Calculated properties

15R-SiC, uniaxial [11-20] strain of +1.6% | PBEsol | calculated band gap 1.67 eV [expt.: unstrained SiC (15R, R3m): band gap = 3.0 eV (indirect)]
tetragonal Cs<sub>2</sub>TlVSe<sub>4</sub> [I-42m], at 0.5 GPa | evGW0@PBEsol | calculated band gap 3.45 eV
monoclinic In<sub>2</sub>B<sub>2</sub>AsBi<sub>3</sub> [C2] | HSE06 (remark: doubtful) | calculated band gap 0.20 eV
rhombohedral ordered Si<sub>0.5</sub>Ge<sub>0.25</sub>Sn<sub>0.25</sub> [R3m], (0001) biaxial strain, ε = +2.4% | r²SCAN+rVV10 (remark: doubtful: the gap is so narrow that the bands may be crossed or inverted) | calculated band gap 0.02 eV
SnAgIn [P4/nmm] | WC | calculated band gap 0.00 eV
trigonal Ga<sub>5</sub>Al<sub>3</sub>N<sub>6</sub>As<sub>2</sub> [P3m1] | HSEsol | calculated band gap 0.00 eV
tetragonal MgZr<sub>4</sub>Ag [P4/mmm] | HSE06 | calculated band gap 0.00 eV
rhombohedral Al<sub>4</sub>C<sub>3</sub>, uniaxial [1-100] strain of -1% | DSH | calculated band gap 2.21 eV [expt.: unstrained Al4C3 (R-3m): band gap = 2.0 eV (approximate value)]